We ran RPBE on rescaled r2SCAN geometries on B bound to the Al vacancy in PtAl$_{2}$ in Fm$\bar{3}$m, no. 225 (remark: not checked against measurements; the lowest interstitial has a host atom off its site, which may take a high barrier to reach; in the undisturbed crystal it would dissolve less, bind to vacancies much more strongly and perhaps move faster) and found that its common logarithm of the vacancy content per matrix atom that puts half of the B in B–vacancy complexes at 100 °C is -12.8, its common logarithm of the vacancy content per matrix atom that puts half of the B in B–vacancy complexes at 400 °C is -7.3 and its common logarithm of the vacancy content per matrix atom that puts half of the B in B–vacancy complexes at 800 °C is -4.7. We ran PBEsol on rescaled r2SCAN geometries on B bound to the Hf vacancy in HfC in Fm$\bar{3}$m, no. 225 (remark: not checked against measurements; the lone vacancy reconstructs, with host C displaced off the lattice sites) and found that its common logarithm of the vacancy content per matrix atom that puts half of the B in B–vacancy complexes at 100 °C is -70.1, its common logarithm of the vacancy content per matrix atom that puts half of the B in B–vacancy complexes at 400 °C is -38.7 and its common logarithm of the vacancy content per matrix atom that puts half of the B in B–vacancy complexes at 800 °C is -24.2.